DFT results

Task: estimate the DFT (r2SCAN) result for TaNbAsP in Cm (1 + 1 superlattice).
Answer: average distance from Nb to its 6 nearest neighbors 2.582 angstrom and average distance from Ta to its 6 nearest neighbors 2.579 angstrom

Q: What does DFT (r2SCAN) give for MnNbCo4 in Pmma (2 + 2 superlattice)?
A: The volume per atom is 13 Å³/atom.